{"compound": "Cu2CdGeTe4", "space_group": "I-4", "method": "HSE", "calculated band gap [eV]": 0.47}